At the DFT (r2SCAN) level, Nb₃SeS₈ [C2/m] shows a D(E) averaged from about 0.4 eV below to about 0.4 eV above E_F of 0.537 states/eV per atom.
According to AM05, NaTlFe₂S₄ [Cm] (remark: not the ground state; doubtful) has a D(E) averaged from about 0.4 eV below to about 0.4 eV above E_F of 0.753 states/eV per atom.
At the SOGGA11 level, Mo3GaC2 [P63/mmc] (on the lattice of V3GaC2) shows a D(E) averaged from about 0.4 eV below to about 0.4 eV above E_F of 0.632 states/eV per atom.
According to TM, AgSO₄ [P1̄] has a D(E) averaged from about 0.4 eV below to about 0.4 eV above E_F of 0.320 states/eV per atom.